{"compound": "BaSi2", "space_group": "P4332", "system": "+1.5% biaxial strain in the (001) plane", "method": "PBEsol", "softest optical mode frequency at q = 0 (negative if unstable) [cm-1]": 54.27}